## amorphous InGaZnO4 of low density (5.24 g/cm³), O atom (of a hydroxyl; neighbours In at 2.02 Å (which has 4 O), In at 2.12 Å (5 O); H at 0.996 Å; 1.0 Å from the defect) at interstitial H (charge +1; as a hydroxyl; nearest metals Zn at 2.4 Å, In at 2.5 Å, In at 2.7 Å, In at 2.7 Å and Zn at 3.6 Å)
r2SCAN ΔSCF results
remark: a learned potential made the glass; without the cell's charged background, about 0.2 eV higher per unit of positive charge
O 1s core-level binding energy shift relative to the O average in the defect-free film: 0.92 eV

## amorphous 3:1:2 indium-gallium-zinc oxide, O atom (neighbours Zn at 1.93 Å (which has 4 O), Zn at 2.11 Å (4 O), In at 2.18 Å (5 O), In at 2.33 Å (5 O); 2.49 Å from the defect) at an O vacancy (charge +2; the missing O was bonded to 1 In and 3 Zn; nearest metals Zn at 2.2 Å, In at 2.3 Å, Zn at 2.5 Å, Zn at 2.5 Å and Zn at 3.4 Å)
LAK ΔSCF on r2SCAN geometries results
remark: not checked against measurements; a learned potential made the glass; without the cell's charged background, about 0.2 eV higher per unit of positive charge
O 1s core-level binding energy shift relative to the O average in the defect-free film: 0.21 eV

## non-crystalline HfO₂ layer over a non-crystalline InGa₃Zn₂O₈ underlayer, O atom (bonded to 3 Hf at 2.02 to 2.29 Å; 2.1 Å from the defect's centre; 5.6 Å into the amorphous HfO2 from the interface) at an O vacancy (charge +2; 5.8 Å into the amorphous HfO2 from the interface) in a stack
PBEsol ΔSCF on HSE06 geometries results
remark: atoms' shifts narrowly missed their lab check; one small model of the interface; includes this model's interface dipole
O 1s binding energy shift relative to the average inside the defect-free amorphous InGa₃Zn₂O₈: -0.34 eV
initial-state O 1s CLS vs. the mean line of the defect-free a-InGa₃Zn₂O₈ interior: -0.34 eV
ΔBE(O 1s), final-state component, w.r.t. avg. BE inside defect-free a-InGa₃Zn₂O₈: 0.00 eV

## baddeleyite-type hafnium oxide, Zr_Hf-Hᵢ associate, charge -1, atom: O with 3 Hf at 2.09 to 2.29 Å and 1 Zr at 2.26 Å, 2.2 Å from the defect
PBEsol ΔSCF on r2SCAN geometries results
remark: such values missed their lab check
O 1s XPS chemical shift vs. the equivalent site in the defect-free crystal: -0.54 eV
O 1s binding energy minus its site-averaged value in the defect-free lattice: -0.30 eV

## amorphous SiO2 with 4.1 Si-CH3 per nm², O atom (in C5H8O2; bonded to H and C) of reacted acetylacetone (enol) (turned into C6H11O2 (with CH3 from the slab, on Si)), coverage 0.69 per nm²
r2SCAN ΔSCF on r2SCAN+rVV10 geometries results
remark: not checked against measurements; one small patch, and a learned potential made the glass; other products may be lower
core-level O 1s binding-energy shift (relative to O bonded to H and C in gaseous Hacac): -1.15 eV
initial-state part of the O 1s shift (relative to O bonded to H and C in gaseous Hacac): -1.02 eV
final-state (screening) part of the O 1s shift (relative to O bonded to H and C in gaseous Hacac): -0.13 eV

## clean Rh(111) surface, O atom (bonded to 3 Rh of the surface) of the adsorbed product of the step OH* → O* + H* (earlier: OH is adsorbed alone), coverage 1.01 × 10¹⁴ cm⁻²
PBEsol ΔSCF on r2SCAN+rVV10 geometries results
remark: not checked against measurements; the product may have lower forms
O 1s binding energy shift relative to O bonded to 2 H in gas-phase H₂O, with the work function of the adsorbate-free surface added: -4.47 eV

## non-crystalline Al₂O₃ layer over a non-crystalline InGaZnO₄ underlayer, O atom (bonded to 1 H at 0.99 Å, 2 Zn at 2.03 to 2.06 Å and 1 In at 2.23 Å; bonded to the added H; 3.0 Å into the amorphous InGaZnO4 from the interface) at interstitial H (charge +1; 2.2 Å into the amorphous InGaZnO4 from the interface) in a stack
r2SCAN ΔSCF on HSE06 geometries results
remark: atoms' shifts narrowly missed their lab check; one small model of the interface; includes a wider rearrangement of the stack
O 1s binding energy shift relative to the average inside the defect-free amorphous InGaZnO₄: 1.84 eV

## Al₂O₃/As-terminated In₀.₅Ga₀.₅As(001), O atom (bonded to 4 Al at 1.81 to 2.01 Å; 5.8 Å into the amorphous Al2O3 from the interface) in a stack
HSE06 ΔSCF results
remark: atoms' shifts narrowly missed their lab check; one small model of the interface; the alloy is an ordered stand-in
oxygen 1s binding energy minus its average over the interior of the amorphous Al₂O₃ layer: 0.62 eV

## Ga₂O₃ in the amorphous phase, O atom (of a hydroxyl; neighbours Ga at 1.89 Å (which has 5 O), Ga at 1.96 Å (5 O); H at 0.980 Å; 0.98 Å from the defect) at interstitial H (charge -1; as a hydroxyl; nearest metals Ga at 2.4 Å, Ga at 2.4 Å, Ga at 2.5 Å, Ga at 2.8 Å and Ga at 3.2 Å)
LAK ΔSCF on r2SCAN geometries results
remark: a learned potential made the glass; metals trap two of the electrons, and in HSE06 such forms are almost never as stable as charge +1; includes a lasting rearrangement of the glass; without the cell's charged background, about 0.2 eV higher per unit of positive charge
O 1s core-level binding energy shift relative to the O average in the defect-free film: 0.94 eV

## non-crystalline ZrO₂ layer over a non-crystalline Al₂O₃ underlayer, O atom (bonded to 4 Al at 1.79 to 2.06 Å; 4.5 Å from the defect's centre; 4.1 Å into the amorphous Al2O3 from the interface) at an O vacancy (charge 0; 3.1 Å into the amorphous Al2O3 from the interface) in a stack
PBEsol ΔSCF on HSE06 geometries results
remark: atoms' shifts narrowly missed their lab check; one small model of the interface; includes a wider rearrangement of the stack
XPS binding-energy shift of O 1s from the same atom's defect-free value: 0.87 eV
initial-state contribution to the O 1s core-level shift relative to the same atom without the defect: 1.08 eV
contribution of final-state screening to the oxygen 1s XPS shift compared with the same atom without the defect: -0.21 eV

## bare, unpassivated (100) TiN, O atom (in MoO2; bonded to Mo, and to Ti of the surface; one of 2 alike) of the adsorbed product of the step MoO2Cl* → MoO2* + Cl* (earlier: MoO2Cl2 dissociates at its bond to Cl), coverage 0.86 × 10¹⁴ cm⁻²
PBEsol ΔSCF on r2SCAN+rVV10 geometries results
remark: not checked against measurements; the product may have lower forms
O 1s binding energy shift relative to O bonded to Mo in gas-phase MoO₂Cl₂ (work function of the adsorbate-free surface added): -5.69 eV

## non-crystalline HfO₂ layer over a non-crystalline In₂O₃ underlayer, O atom (bonded to 3 In at 2.08 to 2.17 Å; 6.4 Å into the amorphous In2O3 from the interface) in a stack
r2SCAN ΔSCF on HSE06 geometries results
remark: atoms' shifts narrowly missed their lab check; one small model of the interface
oxygen 1s binding energy minus its average over the interior of the amorphous In₂O₃ layer: 0.00 eV

## non-crystalline Al₂O₃ layer over a non-crystalline In₃GaZn₂O₈ underlayer, O atom (bonded to 2 Ga at 1.79 to 2.01 Å and 1 Zn at 1.95 Å; 3.5 Å from the defect's centre; 1.5 Å into the amorphous In3GaZn2O8 from the interface) at an O vacancy (charge +2; 0.1 Å into the amorphous In3GaZn2O8 from the interface) in a stack
HSE06 ΔSCF results
remark: atoms' shifts narrowly missed their lab check; one small model of the interface; includes a wider rearrangement of the stack; atoms move off their sites
XPS binding-energy shift of O 1s from the same atom's defect-free value: 1.14 eV

## HfZrO4 in Pc, F on O's site next to interstitial H, polar orthorhombic phase, Hf and Zr in alternate (001) planes, charge 0, on the O site with 2 Zr at 2.04 to 2.16 Å and 1 Hf at 2.13 Å, atom: O with 2 Zr at 2.14 to 2.15 Å and 2 Hf at 2.16 to 2.27 Å, 4.3 Å from the defect
r2SCAN ΔSCF results
remark: such values missed their lab check
O 1s XPS chemical shift vs. the equivalent site in the defect-free crystal: 0.23 eV
O 1s binding energy minus its site-averaged value in the defect-free lattice: 0.46 eV
O 1s initial-state CLS vs. the equivalent site in defect-free bulk: 0.22 eV
core-hole screening component of the oxygen 1s XPS chemical shift vs. the same crystallographic site in the defect-free crystal: 0.01 eV

## amorphous In-Ga-Zn oxide (In:Ga:Zn = 4:1:1), O atom (neighbours Ga at 1.90 Å (which has 6 O), Zn at 1.96 Å (5 O), In at 2.02 Å (5 O); 3.18 Å from the defect) at an O vacancy (charge +2; the missing O was bonded to 3 In and 1 Zn; nearest metals In at 2.4 Å, In at 2.6 Å, Zn at 2.6 Å, In at 2.7 Å and In at 3.3 Å)
r2SCAN ΔSCF results
remark: not checked against measurements; a learned potential made the glass; without the cell's charged background, about 0.2 eV higher per unit of positive charge
O 1s core-level binding energy shift relative to the O average in the defect-free film: -0.28 eV

## HfO2/SiO2 on Si(001) (model 2), O atom (bonded to 2 Si at 1.61 to 1.72 Å with an angle of 159°; 1.7 Å from the defect's centre; 0.1 Å into the amorphous SiO2 from the Si/SiO2 interface at the channel's upper face) at a Si dangling bond (backed by two Si and one O) (charge -1; 0.2 Å into the Si from the Si/SiO2 interface at the channel's upper face) in a stack
PBEsol ΔSCF on HSE06 geometries results
remark: atoms' shifts narrowly missed their lab check; one small model of the interface
XPS binding-energy shift of O 1s from the same atom's defect-free value: -0.94 eV
initial-state contribution to the O 1s core-level shift relative to the same atom without the defect: -0.73 eV
contribution of final-state screening to the oxygen 1s XPS shift compared with the same atom without the defect: -0.21 eV